DFT results

| formula | symmetry | theory | remark | result |
|---|---|---|---|---|
| TiCdLiNaO4 | I-4, no. 82 | r2SCAN | - | hole effective mass (harmonic mean over directions) 2.818 m₀; highest Γ-point phonon frequency of the simulation cell 736.2 cm^-1 |
| Rb3Na3As2 | R-3m | OFR2 | doubtful | hole effective mass (harmonic mean over directions) 1.884 m₀ |
| RhKSe2 | R-3m, no. 166 | PBEsol | - | hole effective mass (harmonic mean over directions) 1.133 m₀; polycrystalline shear modulus in the Voigt-Reuss-Hill approximation 30.97 GPa; isotropic Young's modulus in the Voigt–Reuss–Hill (VRH) scheme 78.92 GPa; second-order elastic constant C11 129.7 GPa; second-order elastic constant C12 40.14 GPa |
| Li2TeSeO6F2 | Cm | PBEsol | doubtful | hole effective mass (harmonic mean over directions) 6.312 m₀ |
| Ba3Ca4O7 | Immm | r2SCAN+D4 | - | hole effective mass (harmonic mean over directions) 0.906 m₀ |
| Ca6SeS5 | P-62m, no. 189 | r2SCAN | - | hole effective mass (harmonic mean over directions) 0.513 m₀ |
| CsFr2HF2 | C2/m, no. 12 | r2SCAN | - | hole effective mass (harmonic mean over directions) 8.345 m₀; highest Γ-point phonon frequency of the simulation cell 679.2 cm^-1; excess enthalpy over a mechanical mixture of P-3m1 Fr3HF2 and P-3m1 Cs3HF2 1.589 meV per atom |
| orthorhombic InYO3 | - | r2SCAN | - | hole effective mass (harmonic mean over directions) 1.190 m₀; highest Γ-point phonon frequency of the simulation cell 630.3 cm^-1 |
| SnCdAg2S2Se2 | C2, no. 5 | r2SCAN+D3(BJ) | - | hole effective mass (harmonic mean over directions) 0.224 m₀ |
| CdNaCsS2 | I-4m2, no. 119 | r2SCAN-L | - | hole effective mass (harmonic mean over directions) 0.920 m₀ |
| In2YLaS6 | Pmn2_1, no. 31 | PBEsol | - | hole effective mass (harmonic mean over directions) 0.544 m₀; highest Γ-point phonon frequency of the simulation cell 319.5 cm^-1 |
| Mg4S2SeTe | I-42m, no. 121 | M06-SX | doubtful | hole effective mass (harmonic mean over directions) 0.950 m₀ |
| NaHClBr | Cm | mTASK | - | hole effective mass (harmonic mean over directions) 2.454 m₀ |
| NaScSSe | R3m, no. 160 | vdW-DF-cx | doubtful | hole effective mass (harmonic mean over directions) 0.451 m₀ |
| Zn5Mg2S5Te2 | R3m, no. 160 | PBEsol | doubtful: the gap is so narrow that the bands may be inverted | hole effective mass (harmonic mean over directions) 0.269 m₀ |
| Lu4C3 | I-43d, no. 220 | PBEsol | - | hole effective mass (harmonic mean over directions) 0.113 m₀; polycrystalline shear modulus in the Voigt-Reuss-Hill approximation 47.53 GPa; isotropic Young's modulus in the Voigt–Reuss–Hill (VRH) scheme 123.7 GPa; second-order elastic constant C11 176.6 GPa; second-order elastic constant C12 67.35 GPa |
| AgYS2 | C2/m, no. 12 | WC | - | hole effective mass (harmonic mean over directions) 0.421 m₀ |
| Cd3PbS4 | I-42m, no. 121 | PBEsol | - | hole effective mass (harmonic mean over directions) 1.016 m₀; polycrystalline shear modulus in the Voigt-Reuss-Hill approximation 7.02 GPa; isotropic Young's modulus in the Voigt–Reuss–Hill (VRH) scheme 20.19 GPa; second-order elastic constant C11 64.42 GPa; second-order elastic constant C12 49.96 GPa; second-order elastic constant C13 49.57 GPa |
| CuKH2 | I-42d, no. 122 | r2SCAN | - | hole effective mass (harmonic mean over directions) 0.673 m₀ |
| TlInTeS4 | I-4 | EV93 | doubtful | hole effective mass (harmonic mean over directions) 2.215 m₀ |
| Na2K3RbSb2 | P3m1, no. 156 | PBEsol | - | hole effective mass (harmonic mean over directions) 0.672 m₀; polycrystalline shear modulus in the Voigt-Reuss-Hill approximation 9.51 GPa; isotropic Young's modulus in the Voigt–Reuss–Hill (VRH) scheme 23.49 GPa; second-order elastic constant C11 31.16 GPa; second-order elastic constant C12 9.42 GPa |
| Al4P2BiSb | P-4m2, no. 115 | r2SCAN+rVV10 | doubtful | hole effective mass (harmonic mean over directions) 0.226 m₀ |
| As4S7 | P-1 | r2SCAN+D3(BJ) | doubtful | hole effective mass (harmonic mean over directions) 0.472 m₀ |
| CdMgSSe | P3m1, no. 156 | TASK | - | hole effective mass (harmonic mean over directions) 0.626 m₀ |
| Cd2Rb2OSe2 | C2/m, no. 12 | PBEsol | - | hole effective mass (harmonic mean over directions) 0.537 m₀; polycrystalline shear modulus in the Voigt-Reuss-Hill approximation 13.90 GPa; isotropic Young's modulus in the Voigt–Reuss–Hill (VRH) scheme 35.34 GPa; Poisson's ratio from the Hill-averaged bulk and shear moduli 0.271; v_L (polycrystal) 2.945 km s⁻¹; isotropic aggregate V_S 1.649 km s⁻¹ |
| Sr2BaO3 | Immm, no. 71 | r2SCAN+rVV10 | doubtful | hole effective mass (harmonic mean over directions) 0.938 m₀ |
| In3Al4SbAs6 | Cm | HSE06 | - | hole effective mass (harmonic mean over directions) 0.314 m₀ |
| AuCs5O2S | P4/mmm, no. 123 | r2SCAN | doubtful | hole effective mass (harmonic mean over directions) 1.897 m₀ |
| SrBaRbO6Cl | R3m, no. 160 | rMS-RPBEl | doubtful | hole effective mass (harmonic mean over directions) 2.841 m₀ |
| PbSrSb2O4Cl2 | Amm2, no. 38 | r2SCAN+rVV10 | - | hole effective mass (harmonic mean over directions) 2.924 m₀ |
| SnMgBeSiP4 | I-4, no. 82 | PBEsol+D3(BJ) | - | hole effective mass (harmonic mean over directions) 0.294 m₀ |
| AlGaN2 | P3m1, no. 156 | rSCAN | - | hole effective mass (harmonic mean over directions) 0.697 m₀ |